When RuGe2 (Pnnm) is calculated with r2SCAN meta-GGA, the atomic volume is 16.7 A^3/atom.
We ran PET-MAD-S 1.6 (machine-learned potential) on Zr$_{2}$MoAu (P4/mmm) and found that its atomic volume is 19.3 A^3/atom.
We ran rVV10 on V$_{2}$S (P4/nmm) and found that its atomic volume is 14.7 A^3/atom.
We ran AM05 on LaMgNi$_{2}$Ga$_{2}$ (P$\bar{3}$m1) (6 GPa) and found that its atomic volume is 16.6 A^3/atom.
We ran DFT (PBEsol) on Pb$_{6}$ZnS$_{2}$Se$_{5}$ (R3m) and found that its atomic volume is 33.2 A^3/atom.
We ran DFT-LDA on YP$_{2}$ (P6/mmm) and found that its atomic volume is 17.7 A^3/atom.
When ScGeTe3 (P-31m) is calculated with PET-OMat-S+D3(BJ) (machine-learned potential), the atomic volume is 29.4 A^3/atom.
We ran TM on TiPH (F-43m) and found that its atomic volume is 14.0 A^3/atom.